DFT results

When monoclinic PuCa2SrSe4 (No. 10) is calculated with HSE06, the theoretical band-gap energy is 0.0 eV. When orthorhombic PtCuS2 (No. 53) is calculated with HSE06, the theoretical band-gap energy is 0.0 eV. We ran HSE06 on BaHfS3 (R-3c) and found that its theoretical band-gap energy is 2.0 eV. When orthorhombic Al4Ag5Ba2Ge (No. 38) is calculated with r²SCAN, the theoretical band-gap energy is 0.0 eV.